Calculated properties

Calculations on BaTb₂Te₄ in Pnma with r2SCAN+rVV10 yield an electron effective mass of 0.43 m_e.